Simulation summary

crystal & space group & case & theory & mean atomic volume [Å^3/atom] \\
\hline
Al2BP2As & #156 & +1% biaxial strain in the (0001) plane & LDA & 18.2 \\